{"formula": "orthorhombic CaLa3Rh4O14", "sg": "Pmna", "xc": "r2SCAN meta-GGA", "crystallographic density Dx [g/cm³]": 6.50, "E_compound − E_competing phases [meV per atom]": 16, "cohesive energy per atom [eV atom⁻¹]": 5.55, "Fermi-level density of states [per eV per atom]": 0.18}
{"formula": "wurtzite CdSe", "sg": "P63mc", "case": "carriers: electrons, per-atom: 0.1", "xc": "DFT (PBEsol)", "superconducting transition temperature at a doping of 0.1 electrons per atom [K]": 0.8, "critical temperature for superconductivity in anisotropic theory under n-type doping of 0.1 electrons per atom [K]": 0.9, "λ at an electron doping of 0.1 e/atom": 0.52, "logarithmic moment ω_log of the Eliashberg function at a doping level of 0.1 e⁻/atom [meV]": 6.4}
{"formula": "Mo2S3", "sg": "P-1", "xc": "r2SCAN+rVV10", "enthalpy of formation [eV atom⁻¹]": -0.85, "observed": "Mo2S3 (P21/m): formation enthalpy = -99 kcal/mol (298 K)"}
{"formula": "HfSnO3", "sg": "R-3", "case": "temperature: 300", "xc": "r2SCAN+rVV10", "isotopically pure average lattice thermal conductivity at 300 K (r2SCAN, BTE) [W/mK]": 10.15, "τ_4ph⁻¹/τ_tot⁻¹ for heat-carrying modes (r2SCAN-BTE, T = 300 K) [%]": 6.0, "r2SCAN BTE mean free path Λ50 at 50% thermal conductivity accumulation at 300 K [nm]": 132.0}
{"formula": "orthorhombic ZnGaNOF6", "sg": "Pnma", "xc": "r2SCAN+rVV10", "crystallographic density Dx [g/cm³]": 3.74, "E_compound − E_competing phases [meV per atom]": -7, "cohesive energy per atom [eV atom⁻¹]": 3.89}
{"formula": "orthorhombic MnCmO3", "sg": "Pnma", "xc": "r2SCAN meta-GGA", "volume [Å³/atom]": 11.9}
{"formula": "monoclinic Ge9O3N10", "sg": "P21/m", "xc": "r2SCAN meta-GGA", "rigidity modulus [GPa]": 51, "Young's modulus of elasticity [GPa]": 135}
{"formula": "Hf7Ti2O9", "sg": "P-62m", "xc": "r2SCAN+U", "remark": "the magnetic order is undecided", "net spin moment [μB per atom]": 0.00}
{"formula": "MgGa3GeN5", "sg": "C2221", "case": "temperature: 300", "xc": "HSE06 hybrid DFT", "BTE-calculated κ_latt in the direction of easiest heat flow at 300 K (DFT-HSE06) [W/mK]": 94.10, "directionally averaged lattice thermal conductivity κL of the isotopically pure crystal at 300 K from the HSE06 phonon BTE [W/mK]": 93.96, "4ph share of the total scattering rate of heat-carrying phonons at 300 K (HSE06 phonon BTE) [%]": 2.4, "mean free path above which phonons carry half of the heat at 300 K (Boltzmann transport, HSE06) [nm]": 327.6, "HSE06 lattice thermal conductivity in the a direction at 300 K from the phonon BTE [W/mK]": 72.73, "bb component of the lattice thermal conductivity tensor at 300 K (BTE with HSE06 force constants) [W/mK]": 92.27}
{"formula": "tetragonal CuGaSi2As4", "sg": "I-42m", "case": "(103) slab", "xc": "r2SCAN meta-GGA", "E_surf [J/m²]": 0.81}
{"formula": "cubic Sc3AlO", "sg": "Pm-3m", "case": "spin-orbit: if heavy", "xc": "r2SCAN meta-GGA", "phonon-limited resistivity at 300 K along the most conductive direction (r2SCAN, with any spin-orbit correction) [μΩ-cm]": 31.47, "r2SCAN electrical resistivity anisotropy ratio (max/min, including any SOC correction)": 1.00, "phonon-limited resistivity at 77 K from the Ziman formula (r2SCAN, including any spin-orbit correction) [μΩ-cm]": 3.09, "r2SCAN phonon-limited temperature coefficient of resistivity α at 300 K with any correction for spin-orbit coupling [% per K]": 0.400, "r2SCAN Drude scattering time τ of electrons at 300 K, including any SOC correction [fs]": 11.2, "ħω_p (r²SCAN) [eV]": 3.73}
{"formula": "cubic YMnCo4", "sg": "F-43m", "xc": "r2SCAN meta-GGA", "volume [Å³/atom]": 13.9}
{"formula": "monoclinic CsTl3Sn4TeS5", "sg": "P21", "xc": "r2SCAN+rVV10", "net spin moment [μB per atom]": 0.00}
{"formula": "AlSb", "sg": "Pm-3n", "xc": "r2SCAN+rVV10", "crystallographic density Dx [g/cm³]": 3.39, "E_compound − E_competing phases [meV per atom]": 225, "cohesive energy per atom [eV atom⁻¹]": 3.28, "observed": "AlSb (F-43m): density = 4.3 g/cm³, cohesive energy = 652 kJ/mol, or 3.38 eV per atom (heats of formation)"}
{"formula": "orthorhombic TlBaVO4", "sg": "Pnma", "xc": "r2SCAN meta-GGA", "net spin moment [μB per atom]": 0.00}
{"formula": "orthorhombic ZnSe", "sg": "Amm2", "xc": "HSE06 hybrid DFT", "theoretical band gap Eg [eV]": 2.32, "observed": "ZnSe (F-43m): band gap = 2.7 eV (bulk)"}
{"formula": "trigonal MgSi2B2", "sg": "P-3m1", "xc": "DFT-LDA", "net spin moment [μB per atom]": 0.00}
{"formula": "cubic CaIn2O4", "sg": "Fd-3m", "xc": "r2SCANh", "theoretical minimum direct band gap [eV]": 3.45, "crystallographic density Dx [g/cm³]": 5.59, "E_compound − E_competing phases [meV per atom]": 16, "observed": "CaIn2O4 (Pnma): band gap = 3.2 eV (powder, approximate, RuO2-loaded photocatalyst)"}
{"formula": "monoclinic Bi2FeAlO6", "sg": "Pc", "xc": "r2SCAN+U", "net spin moment [μB per atom]": 0.00}
{"formula": "orthorhombic V2H", "sg": "C222", "case": "(110) slab", "xc": "DFT (PBEsol)", "work function Φ [eV]": 4.40}
{"formula": "triclinic NaBiW2O8", "sg": "P-1", "xc": "r2SCAN meta-GGA", "pressure derivative of the average refractive index (dn/dP) [10⁻³ per GPa]": 17.41, "maximum stress-optic coefficient [per TPa]": 15.58, "maximum acousto-optical figure of merit n⁶p²/(ρv³) for longitudinal sound waves [10⁻¹⁵ s³/kg]": 24.57, "Brillouin figure (n⁷p²/ρv)_max [10⁻⁹ m² s/kg]": 447.6}
{"formula": "monoclinic BaWO3F2", "sg": "P21/c", "xc": "r2SCAN meta-GGA", "volume [Å³/atom]": 16.5}
{"formula": "SOF2", "sg": "Cm", "case": "(11-2) surface", "xc": "r2SCAN+rVV10", "remark": "perhaps lowered by a distortion", "E_surf [J/m²]": 0.42}
{"formula": "LuGaO3", "sg": "P63cm", "case": "(11-20) surface", "xc": "r2SCAN meta-GGA", "valence band maximum below the vacuum level [eV]": 6.21}